Simulation summary

Q: What does transition-state theory on rev-vdW-DF2//r²SCAN+rVV10 give for the reaction N-H* + Ru(dmpd)2 → N-Ru(dmpd)* + Hdmpd (Ru(dmpd)2 = bis(2,4-dimethylpentadienyl)ruthenium) at a full inhibitor layer of acetic acid (bound by AcOH + NH2* → C2H3O2* + NH3; 4.3 per nm²) on amorphous Si₃N₄ with 4.3×10¹⁴ cm⁻² NH₂ and 4.3×10¹⁴ cm⁻² NH (1.16 nm² periodic slab, gas held at 10 Pa) (remark: not checked against measurements; a higher saddle may lie on the way; a spectator ligand has slipped on or left its metal; its edge-sharing tetrahedra may be unusually reactive; one patch of a glass that a learned potential made; the slab has a lower form; with estimated vibrations)?
A: The log10 of the net rate per site in s⁻¹, ignoring competing reactions (150 °C) is -36.0, the log10 of the net rate per site in s⁻¹, ignoring competing reactions (250 °C) is -29.6 and the log10 of the net rate per site in s⁻¹, ignoring competing reactions (350 °C) is -25.1.

Q: What does transition-state theory on rev-vdW-DF2//r²SCAN+rVV10 give for the reaction [C6H13S]* + HfCl4 → Cl* + [C6H13S]HfCl3 at a full inhibitor layer of hexanethiol (bound by HexSH → C6H13S* + ½ H2; 6.1 per nm²) on bare (111) face of copper (1.48 nm² periodic slab, gas held at 10 Pa) (remark: not checked against measurements; from a constrained structure, not a true saddle; the final products' energy is unknown; with estimated vibrations)?
A: The log10 of the net rate per site in s⁻¹, ignoring competing reactions (150 °C) is -40.5, the log10 of the net rate per site in s⁻¹, ignoring competing reactions (250 °C) is -32.8 and the log10 of the net rate per site in s⁻¹, ignoring competing reactions (350 °C) is -27.5.

Task: estimate the transition-state theory on rev-vdW-DF2//r²SCAN+rVV10 result for the reaction Ru(tmm)(CO)3 → Ru(tmm)(CO)2* + CO* (Ru(tmm)(CO)3 = tricarbonyl(trimethylenemethane)ruthenium) at a full inhibitor layer of ethanethiol (bound by EtSH → C2H5S* + ½ H2; 5.0 per nm²) on pristine TiN(100) (1.78 nm² periodic slab, gas held at 10 Pa) (remark: not checked against measurements; a higher saddle may lie on the way; from a constrained structure, not a true saddle; its electronic state is in doubt; the product can fall back, so it assumes a further step that takes 1 s; with estimated vibrations).
Answer: log10 of the net rate per site in s⁻¹, ignoring competing reactions (150 °C) -28.1, log10 of the net rate per site in s⁻¹, ignoring competing reactions (250 °C) -25.3 and log10 of the net rate per site in s⁻¹, ignoring competing reactions (350 °C) -23.4

Q: What does transition-state theory on HSE06-D3(BJ)//r²SCAN+rVV10 give for the reaction Ta(NMe2)5 → Ta(NMe2)4* + NMe2* (with one of the surface's OH pulled off it and onto the Ta, so that the unit has no bond to the surface; Ta(NMe2)5 = pentakis(dimethylamido)tantalum) on amorphous HfO₂ with 6.7 OH per 100 Å² of surface (1.19 nm² periodic slab, gas held at 10 Pa) (remark: r2SCAN+rVV10 missed its lab check on sticking probabilities; a lower, reacted state exists; a product has no bond to the surface, and might desorb; crowded by its periodic images; one patch of a glass that a learned potential made; the product can fall back, so it assumes a further step that takes 1 s; with estimated vibrations)?
A: The log10 of the net rate per site in s⁻¹, ignoring competing reactions (150 °C) is -2.2, the log10 of the net rate per site in s⁻¹, ignoring competing reactions (250 °C) is -4.6, the log10 of the net rate per site in s⁻¹, ignoring competing reactions (350 °C) is -6.5 and the log10 of the net rate per site in s⁻¹, ignoring competing reactions (450 °C) is -7.8.

Q: What does transition-state theory on HSE06-D3(BJ)//r²SCAN+rVV10 give for the reaction C2H3O2* + H2O → AcOH + OH* at a full inhibitor layer of acetic acid (bound by AcOH + OH* → C2H3O2* + H2O; 5.6 per nm²) on Cu₂O(100) surface bearing 5.6 bridging OH groups per nm², representing the native oxide of copper (1.43 nm² periodic slab, gas held at 10 Pa) (remark: r2SCAN+rVV10 missed its lab check on layers' densities and losses; the reference surface relaxed to a lower form; the top comes before the co-reactant splits)?
A: The log10 of the net rate per site in s⁻¹, ignoring competing reactions (150 °C) is -5.6, the log10 of the net rate per site in s⁻¹, ignoring competing reactions (250 °C) is -4.5, the log10 of the net rate per site in s⁻¹, ignoring competing reactions (350 °C) is -3.7 and the log10 of the net rate per site in s⁻¹, ignoring competing reactions (450 °C) is -3.2.

Task: estimate the transition-state theory on rev-vdW-DF2//r²SCAN+rVV10 result for the reaction Ru(tmm)(CO)3 → Ru(tmm)(CO)3* (between the inhibitors; Ru(tmm)(CO)3 = tricarbonyl(trimethylenemethane)ruthenium) at a full inhibitor layer of butanal (bound by butanal → C4H7O* + ½ H2; 4.0 per nm²), less one molecule per cell, on bare (110) face of tungsten (1.48 nm² periodic slab, gas held at 10 Pa) (remark: not checked against measurements; from a constrained structure, not a true saddle; the inhibitors move aside, over an unknown barrier; the top may be a constrained point on the way into the layer; with estimated vibrations).
Answer: log10 of the net rate per site in s⁻¹, ignoring competing reactions (150 °C) -7.9, log10 of the net rate per site in s⁻¹, ignoring competing reactions (250 °C) -7.1 and log10 of the net rate per site in s⁻¹, ignoring competing reactions (350 °C) -6.4

Task: estimate the transition-state theory on rev-vdW-DF2//r²SCAN+rVV10 result for the reaction Mo(NMe2)4 → C8H23MoN4* + H* (by C-H scission; Mo(NMe2)4 = tetrakis(dimethylamido)molybdenum) at a full inhibitor layer of butanethiol (bound by BuSH → C4H9S* + ½ H2; 5.9 per nm²), less one molecule per cell, on bare (110) face of molybdenum (1.54 nm² periodic slab, gas held at 10 Pa) (remark: not checked against measurements; a higher saddle may lie on the way; a product has no bond to the surface, and might desorb; an unconfirmed saddle; its electronic state is in doubt; with estimated vibrations).
Answer: log10 of the net rate per site in s⁻¹, ignoring competing reactions (150 °C) -41.8, log10 of the net rate per site in s⁻¹, ignoring competing reactions (250 °C) -34.9 and log10 of the net rate per site in s⁻¹, ignoring competing reactions (350 °C) -30.1

Q: What does transition-state theory on HSE06-D3(BJ)//r²SCAN+rVV10 give for the reaction O-H* + RuO4 → O-RuO3(OH)* at a full inhibitor layer of 1,2,4-triazole (bound by triazole + OH* → C2H2N3* + H2O; 3.4 per nm²), less one molecule per cell, on amorphous SiO₂ with 4.1 OH per 100 Å² of surface (1.45 nm² periodic slab, gas held at 10 Pa) (remark: not checked against measurements; its electronic state is in doubt; one patch of a glass that a learned potential made; the product can fall back, so it assumes a further step that takes 1 s; the slab has a lower form; with estimated vibrations)?
A: The log10 of the net rate per site in s⁻¹, ignoring competing reactions (150 °C) is -23.2, the log10 of the net rate per site in s⁻¹, ignoring competing reactions (250 °C) is -21.1 and the log10 of the net rate per site in s⁻¹, ignoring competing reactions (350 °C) is -19.6.